Q: What does DFT (r2SCAN) give for an O atom (bonded to 1 In, 1 Ga and 1 Zn; 3.75 Å from the defect) at interstitial H (charge -1; as H on metal; nearest metals Ga at 1.7 Å, Zn at 1.7 Å, Ga at 3.0 Å, In at 3.3 Å and Ga at 3.4 Å) in InGaZnO$_4$ with an amorphous structure (remark: not checked against measurements; a learned potential made the glass; the structure isn't a minimum in HSE06; usually not the lowest form at this charge; without the cell's charged background, about 0.2 eV higher per unit of positive charge; with the core hole its sign may differ)?
A: The O 1s XPS binding energy shift (initial-state approximation) referenced to the mean of all O sites in the defect-free film is 0.01 eV and the change in the atom's initial-state O 1s binding energy on introducing the defect is -0.01 eV.